First-principles data

C15 V₂Ta, antimony on the vanadium site, on 1 of 16 sublattice sites
functional: MS-B86bl
remark: doubtful: it includes the strain energy of another functional's geometry
energy of substitution: -0.63 eV

Cr₂ReO₆ (P4₂/mnm)
functional: DFT (PBEsol)
enthalpy of formation: -1.84 eV atom⁻¹

PtSe₂ (R-3m), two-dimensional crystal, number of layers: 1
functional: HSE06+D3
computed minimum direct energy gap: 2.279 eV

Mo₂WS₅Te, neutral sulfur vacancy (site 2 of 5) in a sheet, calculated in a cell of 27 atoms
functional: HISS
remark: doubtful
VBM depth below vacuum: 5.41 eV

Cd₄Sn₄S₄Te₃Se (Fmm2)
functional: DFT (r2SCAN)
mean density of states in a window of roughly ±0.4 eV centred on E_F: 0.116 states/eV per atom

Ca2AgGa5 (Cmcm)
functional: DFT (r2SCAN)
lowest Γ-point phonon frequency excluding acoustic modes (imaginary reported as negative): 47.43 cm^-1

CeKSe₄ (P4/nbm), (100) facet, d_slab = 6.3 Å
functional: PBEsol+SOC
VBM depth below vacuum: 4.08 eV

wurtzite-stannite Cu₂MgSiS₄, arsenic on the silicon site, on 1 of 4 sublattice sites
functional: DFT (LDA)
remark: doubtful
total spin moment m_s of the cell: 0.382 Bohr magnetons
maximum local spin moment: 0.037 Bohr magnetons

InZnPd₂ (P4/mmm), neutral indium vacancy, calculated in a cell of 32 atoms
functional: r²SCAN-L
mean density of states in a window of roughly ±0.4 eV centred on E_F: 0.396 states/eV per atom

Ti2WGe2 (P4/mbm), neutral Ti vacancy, 30-atom cell
functional: hybrid DFT (HSE06)
mean density of states in a window of roughly ±0.4 eV centred on E_F: 0.352 states/eV per atom

Al₄IrYSi₂ (P4/mmm), zinc on the aluminum site, on 1 of 16 sublattice sites
functional: r²SCAN+rVV10
remark: doubtful
energy of substitution: 0.36 eV

Bi₂AcLi₂Rb (P-3m1)
functional: HSE03
computed minimum direct energy gap: 1.092 eV

AlCoRh₂, (11-20)-oriented film, approx. thickness 8 Å, Ni instead of the outermost Al
functional: DFT (r2SCAN)
remark: doubtful
electron work function: 4.55 eV

Hf3ZrC2N2 (C2/m), (010) surface, 4.9 Å film
functional: DFT (LDA)
remark: doubtful: it includes the strain energy of another functional's geometry
γ_surf: 3.88 J m-2

Ni₂Ac₄Mg₂O₁₁N (P4/mmm), intermediate pair
functional: hybrid DFT (HSE06)
remark: doubtful: the cell's symmetry or starting geometry may have kept it from a lower structure
computed HOMO-LUMO gap: 0.339 eV

MoBaO₄ (P2₁/m), (100) facet, d_slab = 13.8 Å
functional: DFT (PBEsol)
γ_surf: 0.36 J m-2